When Ta3NbO10 in Pm (at 5 GPa) is calculated with PBE, the theoretical minimum direct band gap is 2.627 eV. We ran RPBE on CdGeNBi in #156 and found that its cell volume per atom is 25.4 Å3/atom. When Ga$_4$Zn$_3$Co$_7$ in #146 is calculated with PBE, the net spin moment is 0.46 μB per atom. When scandium niobate (ScNbO$_4$) in #115 is calculated with SevenNet-0 (machine-learned potential), the cell volume per atom is 10.7 Å3/atom. We ran PBE on ordered BaZr$_{0.5}$Ti$_{0.5}$O$_3$ in #99 (relaxed from the Cm phase) and found that its structural energy difference relative to the P4mm form is 0.04 meV/atom. When MoReO$_6$ in #123 is calculated with PBEsol, the ρ is 5.824 g cm⁻³, the average nearest-neighbour interatomic distance is 1.879 Å, the a-axis lattice constant is 3.776 Å, the unit cell dimension c is 7.562 Å and the avg. NN distance at the Re site (6 neighbors) is 1.880 Å. When YPaO4 in I41/amd is calculated with PBEsol, the low-frequency dielectric constant is 22.3. We ran rev-vdW-DF2 on GeSi5C5Sn in P3m1 (+2.4% biaxial strain in the (0001) plane) and found that its N(E) within ~0.4 eV of E$_F$ is 0.162 states/eV per atom, its energy relative to the unstrained structure is 19.41 meV/atom and its average in-plane stress (σ$_{xx}$ + σ$_{yy}$)/2 (tensile > 0) is 9.551 GPa. When InScO$_3$ in #155 ((0001) plane strained biaxially by -4.5%, remaining dimensions unchanged) is calculated with PBEsol, the energy relative to the unstrained structure is 78.98 meV/atom and the average in-plane stress (σ$_{xx}$ + σ$_{yy}$)/2 (tensile > 0) is -24.78 GPa. When a two-dimensional structure of ordered Ge$_{0.25}$Sn$_{0.75}$O is calculated with PBEsol, the heat of formation is -1.21 eV/atom. We ran PBE on SnNi$_3$PbS$_2$ in #166 ((0001) plane strained biaxially by -1.2%) and found that its N(E) within ~0.2 eV of E$_F$ is 0.540 states/eV per atom, its energy relative to the unstrained structure is 1.907 meV/atom and its average in-plane stress (σ$_{xx}$ + σ$_{yy}$)/2 (tensile > 0) is -1.259 GPa. We ran PBEsol on Al$_3$NAs$_2$ in #44 and found that its N(E) within ~0.2 eV of E$_F$ is 0.041 states/eV per atom.